Computed values

formula; space group; theory; heat of formation [eV/atom]
Li3V2OF7; No. 8; r2SCAN+U; -3.07
NaPF6; No. 148; r2SCAN+rVV10; -2.96